compound & system & method & remark & result \\
\hline
gas-phase reaction CH3CH2OH + SiCl(OSiH3)3 → HCl + Si(OSiH3)3(OCH2CH3) & second reactant: a molecular model of a chloride; surface modeled: silica & transition-state theory with Eckart tunneling on PBE0-D3(BJ)//ωB97X-D3(BJ) & not checked against measurements & log10 of the bimolecular rate constant in cm³/(molecule·s) at 100 °C (high-pressure limit) -23.7; log10 of the bimolecular rate constant in cm³/(molecule·s) at 200 °C (high-pressure limit) -22.2; log10 of the bimolecular rate constant in cm³/(molecule·s) at 300 °C (high-pressure limit) -21.1; log10 of the bimolecular rate constant in cm³/(molecule·s) at 400 °C (high-pressure limit) -20.3 \\
exchange reaction SiF₄(g) + BBr₃(g) → SiBrF₃(g) + BBr₂F(g) & - & transition-state theory with Eckart tunneling on r2SCAN-D4//ωB97X-D3(BJ) & not checked against measurements & log10 of the bimolecular rate constant in cm³/(molecule·s) at 100 °C (high-pressure limit) -30.3; log10 of the bimolecular rate constant in cm³/(molecule·s) at 200 °C (high-pressure limit) -26.9; log10 of the bimolecular rate constant in cm³/(molecule·s) at 300 °C (high-pressure limit) -24.7; log10 of the bimolecular rate constant in cm³/(molecule·s) at 400 °C (high-pressure limit) -23.1 \\
gas-phase protolysis Al(CH₃CH(CH₃)O)(CH₃)Cl + HCl → Al(CH₃CH(CH₃)O)Cl₂ + CH₄ & - & transition-state theory with Eckart tunneling on PW6B95-D3(BJ)//ωB97X-D3(BJ) & the same calculation in ωB97M-V missed its lab check on rates & log10 of the bimolecular rate constant in cm³/(molecule·s) at 100 °C (high-pressure limit) -15.7; log10 of the bimolecular rate constant in cm³/(molecule·s) at 200 °C (high-pressure limit) -15.2; log10 of the bimolecular rate constant in cm³/(molecule·s) at 300 °C (high-pressure limit) -14.9; log10 of the bimolecular rate constant in cm³/(molecule·s) at 400 °C (high-pressure limit) -14.6 \\
exchange reaction Rh(C₂H₅)₂Cl(g) + Zn(C₂H₅)₂(g) → Rh(C₂H₅)₃(g) + Zn(C₂H₅)Cl(g) & - & transition-state theory with Eckart tunneling on PBE0-D3(BJ)//ωB97X-D3(BJ) & not checked against measurements; overstated, as the saddle lies below the reactants & log10 of the bimolecular rate constant in cm³/(molecule·s) at 100 °C (high-pressure limit) -9.7; log10 of the bimolecular rate constant in cm³/(molecule·s) at 200 °C (high-pressure limit) -10.9; log10 of the bimolecular rate constant in cm³/(molecule·s) at 300 °C (high-pressure limit) -11.9; log10 of the bimolecular rate constant in cm³/(molecule·s) at 400 °C (high-pressure limit) -12.6 \\
exchange reaction AlH₂F(g) + SiH₄(g) → AlH₃(g) + SiH₃F(g) & - & transition-state theory with Eckart tunneling on r2SCAN-D4//ωB97X-D3(BJ) & not checked against measurements & log10 of the bimolecular rate constant in cm³/(molecule·s) at 100 °C (high-pressure limit) -19.5; log10 of the bimolecular rate constant in cm³/(molecule·s) at 200 °C (high-pressure limit) -18.0; log10 of the bimolecular rate constant in cm³/(molecule·s) at 300 °C (high-pressure limit) -17.0; log10 of the bimolecular rate constant in cm³/(molecule·s) at 400 °C (high-pressure limit) -16.3 \\
exchange reaction TiHF₃(g) + SiH₄(g) → TiH₂F₂(g) + SiH₃F(g) & - & transition-state theory with Eckart tunneling on PW6B95-D3(BJ)//ωB97X-D3(BJ) & not checked against measurements & log10 of the bimolecular rate constant in cm³/(molecule·s) at 100 °C (high-pressure limit) -24.9; log10 of the bimolecular rate constant in cm³/(molecule·s) at 200 °C (high-pressure limit) -22.3; log10 of the bimolecular rate constant in cm³/(molecule·s) at 300 °C (high-pressure limit) -20.7; log10 of the bimolecular rate constant in cm³/(molecule·s) at 400 °C (high-pressure limit) -19.5 \\
the gas-phase ligand exchange Rh(acac)(cod) + SiH(CH3)3 → RhH(cod) + Si(CH3)3(OC(CH3)(CHC(CH3)(O))) & acac: acetylacetonate, cod: 1,5-cyclooctadiene & transition-state theory with Eckart tunneling on ωB97M-V//ωB97X-D3(BJ) & not checked against measurements & log10 of the bimolecular rate constant in cm³/(molecule·s) at 100 °C (high-pressure limit) -28.5; log10 of the bimolecular rate constant in cm³/(molecule·s) at 200 °C (high-pressure limit) -25.8; log10 of the bimolecular rate constant in cm³/(molecule·s) at 300 °C (high-pressure limit) -24.0; log10 of the bimolecular rate constant in cm³/(molecule·s) at 400 °C (high-pressure limit) -22.8 \\
gas-phase silylation Ni(Me-amd)2 + SiH4 → Ni(Me-amd)(SiH3) + HMe-amd & HMe-amd: N,N'-dimethylacetamidine, Me-amd: N,N'-dimethylacetamidinate & transition-state theory with Eckart tunneling on PBE0-D3(BJ)//ωB97X-D3(BJ) & not checked against measurements; needs a change of spin, so may be far slower & log10 of the high-pressure-limit rate constant (cm³ molecule⁻¹ s⁻¹) for the triplet pathway at 100 °C -21.1; log10 of the high-pressure-limit rate constant (cm³ molecule⁻¹ s⁻¹) for the triplet pathway at 200 °C -19.1; log10 of the high-pressure-limit rate constant (cm³ molecule⁻¹ s⁻¹) for the triplet pathway at 300 °C -17.8; log10 of the high-pressure-limit rate constant (cm³ molecule⁻¹ s⁻¹) for the triplet pathway at 400 °C -16.8 \\
the gas-phase abstraction Cu(acac)2 + NH2 → Cu(CH3C(O)CHC(CH2)O)(acac) + NH3 & acac: acetylacetonate & transition-state theory with Eckart tunneling on PW6B95-D3(BJ)//ωB97X-D3(BJ) & not checked against measurements & log10 of the bimolecular rate constant in cm³/(molecule·s) at 100 °C (high-pressure limit) -15.2; log10 of the bimolecular rate constant in cm³/(molecule·s) at 200 °C (high-pressure limit) -14.8; log10 of the bimolecular rate constant in cm³/(molecule·s) at 300 °C (high-pressure limit) -14.5; log10 of the bimolecular rate constant in cm³/(molecule·s) at 400 °C (high-pressure limit) -14.2 \\
exchange reaction SiBr₄(g) + Al(C₂H₅)₃(g) → SiBr₃CH₂CH₃(g) + Al(C₂H₅)₂Br(g) & - & transition-state theory with Eckart tunneling on ωB97M-V//ωB97X-D3(BJ) & not checked against measurements & log10 of the bimolecular rate constant in cm³/(molecule·s) at 100 °C (high-pressure limit) -26.9; log10 of the bimolecular rate constant in cm³/(molecule·s) at 200 °C (high-pressure limit) -24.6; log10 of the bimolecular rate constant in cm³/(molecule·s) at 300 °C (high-pressure limit) -23.0; log10 of the bimolecular rate constant in cm³/(molecule·s) at 400 °C (high-pressure limit) -21.9 \\
SiH₂Cl₂ + CH₃SH → SiHCl₂SCH₃ + H₂ (gas-phase protonolysis) & - & transition-state theory with Eckart tunneling on CCSD(T)//ωB97X-D3(BJ) & the same calculation in ωB97M-V missed its lab check on rates & log10 of the bimolecular rate constant in cm³/(molecule·s) at 100 °C (high-pressure limit) -40.0; log10 of the bimolecular rate constant in cm³/(molecule·s) at 200 °C (high-pressure limit) -34.7; log10 of the bimolecular rate constant in cm³/(molecule·s) at 300 °C (high-pressure limit) -31.1; log10 of the bimolecular rate constant in cm³/(molecule·s) at 400 °C (high-pressure limit) -28.6 \\
SiH(CH₃)(OH)₂ + H₂O → SiH(OH)₃ + CH₄ (gas-phase protonolysis) & - & transition-state theory with Eckart tunneling on PW6B95-D3(BJ)//ωB97X-D3(BJ) & the same calculation in ωB97M-V missed its lab check on rates & log10 of the bimolecular rate constant in cm³/(molecule·s) at 100 °C (high-pressure limit) -35.7; log10 of the bimolecular rate constant in cm³/(molecule·s) at 200 °C (high-pressure limit) -31.4; log10 of the bimolecular rate constant in cm³/(molecule·s) at 300 °C (high-pressure limit) -28.5; log10 of the bimolecular rate constant in cm³/(molecule·s) at 400 °C (high-pressure limit) -26.4 \\
MoCl₄ + HBr → MoBrCl₃ + HCl (gas-phase protonolysis) & - & transition-state theory with Eckart tunneling on r2SCAN-D4//ωB97X-D3(BJ) & the same calculation in ωB97M-V missed its lab check on rates & log10 of the bimolecular rate constant in cm³/(molecule·s) at 100 °C (high-pressure limit) -20.2; log10 of the bimolecular rate constant in cm³/(molecule·s) at 200 °C (high-pressure limit) -18.5; log10 of the bimolecular rate constant in cm³/(molecule·s) at 300 °C (high-pressure limit) -17.4; log10 of the bimolecular rate constant in cm³/(molecule·s) at 400 °C (high-pressure limit) -16.6 \\
exchange reaction TiI₄(g) + Ga(CH₃)₃(g) → Ti(CH₃)I₃(g) + Ga(CH₃)₂I(g) & - & transition-state theory with Eckart tunneling on r2SCAN-D4//ωB97X-D3(BJ) & not checked against measurements & log10 of the bimolecular rate constant in cm³/(molecule·s) at 100 °C (high-pressure limit) -19.5; log10 of the bimolecular rate constant in cm³/(molecule·s) at 200 °C (high-pressure limit) -18.4; log10 of the bimolecular rate constant in cm³/(molecule·s) at 300 °C (high-pressure limit) -17.7; log10 of the bimolecular rate constant in cm³/(molecule·s) at 400 °C (high-pressure limit) -17.2 \\
vapour-phase ligand metathesis SiH(N(CH₃)₂)3 + SiH₂Cl₂ → SiCl(N(CH₃)₂)3 + SiH₃Cl & - & transition-state theory with Eckart tunneling on ωB97M-V//ωB97X-D3(BJ) & not checked against measurements; part of the path wasn't followed, so the barrier may be higher & log10 of the bimolecular rate constant in cm³/(molecule·s) at 100 °C (high-pressure limit) -33.1; log10 of the bimolecular rate constant in cm³/(molecule·s) at 200 °C (high-pressure limit) -29.4; log10 of the bimolecular rate constant in cm³/(molecule·s) at 300 °C (high-pressure limit) -26.9; log10 of the bimolecular rate constant in cm³/(molecule·s) at 400 °C (high-pressure limit) -25.1 \\
gas-phase reaction between RuCl₂(CO)₃ and CH₃ yielding RuCl(CO)₃ and CH₃Cl by abstraction & - & transition-state theory with Eckart tunneling on ωB97M-V//ωB97X-D3(BJ) (ωB97X-V for some structures) & not checked against measurements & log10 of the bimolecular rate constant in cm³/(molecule·s) at 100 °C (high-pressure limit) -15.5; log10 of the bimolecular rate constant in cm³/(molecule·s) at 200 °C (high-pressure limit) -15.1; log10 of the bimolecular rate constant in cm³/(molecule·s) at 300 °C (high-pressure limit) -14.8; log10 of the bimolecular rate constant in cm³/(molecule·s) at 400 °C (high-pressure limit) -14.5 \\
gas-phase reaction MoOCl4 + SiCl(OSiH3)3 → Mo(OSi(OSiH3)3)Cl5 & second reactant: a molecular model of a chloride; surface modeled: silica & transition-state theory with Eckart tunneling on PW6B95-D3(BJ)//ωB97X-D3(BJ) & not checked against measurements & log10 of the bimolecular rate constant in cm³/(molecule·s) at 100 °C (high-pressure limit) -31.1; log10 of the bimolecular rate constant in cm³/(molecule·s) at 200 °C (high-pressure limit) -28.0; log10 of the bimolecular rate constant in cm³/(molecule·s) at 300 °C (high-pressure limit) -26.0; log10 of the bimolecular rate constant in cm³/(molecule·s) at 400 °C (high-pressure limit) -24.6 \\
insertion reaction RhH(CO)₄ + SiHCl → Rh(SiH₂Cl)(CO)₄ in the gas phase & - & transition-state theory with Eckart tunneling on ωB97M-V//ωB97X-D3(BJ) & this method missed its lab check on rates; may be far slower at low pressure & log10 of the bimolecular rate constant in cm³/(molecule·s) at 100 °C (high-pressure limit) -15.1; log10 of the bimolecular rate constant in cm³/(molecule·s) at 200 °C (high-pressure limit) -14.9; log10 of the bimolecular rate constant in cm³/(molecule·s) at 300 °C (high-pressure limit) -14.8; log10 of the bimolecular rate constant in cm³/(molecule·s) at 400 °C (high-pressure limit) -14.6 \\
the gas-phase addition RuOF4 + HI → Ru(OH)F4I & - & transition-state theory with Eckart tunneling on ωB97M-V//ωB97X-D3(BJ) & not checked against measurements; spin-contaminated; needs a change of spin, so may be far slower; may be far slower at low pressure; a path in another spin may be far faster & log10(k_∞/cm³ molecule⁻¹ s⁻¹) at 100 °C on the singlet surface -32.9; log10(k_∞/cm³ molecule⁻¹ s⁻¹) at 200 °C on the singlet surface -28.9; log10(k_∞/cm³ molecule⁻¹ s⁻¹) at 300 °C on the singlet surface -26.1; log10(k_∞/cm³ molecule⁻¹ s⁻¹) at 400 °C on the singlet surface -24.1 \\
protonolysis of SiH(CH₃)₂(N(CH₃)₂) by H₂ in the gas phase, yielding SiH₂(CH₃)(N(CH₃)₂) and CH₄ & - & transition-state theory with Eckart tunneling on ωB97M-V//ωB97X-D3(BJ) & this method missed its lab check on rates & log10 of the bimolecular rate constant in cm³/(molecule·s) at 100 °C (high-pressure limit) -50.2; log10 of the bimolecular rate constant in cm³/(molecule·s) at 200 °C (high-pressure limit) -42.4; log10 of the bimolecular rate constant in cm³/(molecule·s) at 300 °C (high-pressure limit) -37.3; log10 of the bimolecular rate constant in cm³/(molecule·s) at 400 °C (high-pressure limit) -33.7 \\
Ga(CH₃)F₂ + HF → GaF₃ + CH₄ (gas-phase protonolysis) & - & transition-state theory with Eckart tunneling on PW6B95-D3(BJ)//ωB97X-D3(BJ) & the same calculation in ωB97M-V missed its lab check on rates & log10 of the bimolecular rate constant in cm³/(molecule·s) at 100 °C (high-pressure limit) -20.5; log10 of the bimolecular rate constant in cm³/(molecule·s) at 200 °C (high-pressure limit) -19.0; log10 of the bimolecular rate constant in cm³/(molecule·s) at 300 °C (high-pressure limit) -18.0; log10 of the bimolecular rate constant in cm³/(molecule·s) at 400 °C (high-pressure limit) -17.2 \\
reaction VOCl₃ + (CH₃)₃CNH₂ → VO((CH₃)₃CNH)Cl₂ + HCl in the gas phase & - & transition-state theory with Eckart tunneling on ωB97M-V//ωB97X-D3(BJ) & this method missed its lab check on rates & log10 of the bimolecular rate constant in cm³/(molecule·s) at 100 °C (high-pressure limit) -21.6; log10 of the bimolecular rate constant in cm³/(molecule·s) at 200 °C (high-pressure limit) -20.3; log10 of the bimolecular rate constant in cm³/(molecule·s) at 300 °C (high-pressure limit) -19.5; log10 of the bimolecular rate constant in cm³/(molecule·s) at 400 °C (high-pressure limit) -18.8 \\
exchange reaction MoCl₄(g) + Al(C₂H₅)₃(g) → Mo(C₂H₅)Cl₃(g) + Al(C₂H₅)₂Cl(g) & - & transition-state theory with Eckart tunneling on ωB97M-V//ωB97X-D3(BJ) (ωB97X-V for some structures) & not checked against measurements; in ωB97M-V at 300 °C it's limited by collisions, so only an upper bound; a far lower saddle may exist; overstated, as the saddle lies below the reactants & log10 of the bimolecular rate constant in cm³/(molecule·s) at 100 °C (high-pressure limit) -9.6; log10 of the bimolecular rate constant in cm³/(molecule·s) at 200 °C (high-pressure limit) -9.5; log10 of the bimolecular rate constant in cm³/(molecule·s) at 300 °C (high-pressure limit) -9.5; log10 of the bimolecular rate constant in cm³/(molecule·s) at 400 °C (high-pressure limit) -9.5 \\
RuOF₄ + HCOOH → RuO(HCOO)F₃ + HF (gas-phase protonolysis) & - & transition-state theory with Eckart tunneling on CCSD(T)//ωB97X-D3(BJ) (ωB97X-V for some structures) & the same calculation in ωB97M-V missed its lab check on rates; overstated, as the saddle lies below the reactants; its basis overbinds saddles with such heavy atoms, so the barrier is probably too low & log10 of the bimolecular rate constant in cm³/(molecule·s) at 100 °C (high-pressure limit) -10.9; log10 of the bimolecular rate constant in cm³/(molecule·s) at 200 °C (high-pressure limit) -11.6; log10 of the bimolecular rate constant in cm³/(molecule·s) at 300 °C (high-pressure limit) -12.0; log10 of the bimolecular rate constant in cm³/(molecule·s) at 400 °C (high-pressure limit) -12.3 \\
gas-phase protolysis Ti(N(CH3)2)3Cp + N2H4 → Ti(N(CH3)2)3(NH2NH) + CpH & - & transition-state theory with Eckart tunneling on PW6B95-D3(BJ)//ωB97X-D3(BJ) & the same calculation in ωB97M-V missed its lab check on rates; part of the path wasn't followed, so the barrier may be higher & log10 of the bimolecular rate constant in cm³/(molecule·s) at 100 °C (high-pressure limit) -26.8; log10 of the bimolecular rate constant in cm³/(molecule·s) at 200 °C (high-pressure limit) -24.4; log10 of the bimolecular rate constant in cm³/(molecule·s) at 300 °C (high-pressure limit) -22.7; log10 of the bimolecular rate constant in cm³/(molecule·s) at 400 °C (high-pressure limit) -21.5 \\